Computed values

1. complex of one oxygen vacancy and one added nitrogen atom near the boundary between an amorphous Al2O3 film and bixbyite-phase In2O3(001), 7.3 Å from interface 1, on the bixbyite In2O3 side: r2SCAN meta-GGA (remark: one site in one model; a lower electronic state wasn't relaxed; the defect moves or rebonds away from this site; an unsure charge correction; the same calculation in HSE06 missed its lab check) charge-transition level (+5/+4) above the valence band edge of bixbyite In2O3 0.22 eV